Formula & Space group & Case & Functional & Result \\
\hline
MoZn₅ & #164 & - & r²SCAN & V/N 14 Å3/atom \\
Mo₂Zn₃Ga & #194 & (101̄0) slab, differently terminated & r²SCAN & work function 4.4 eV \\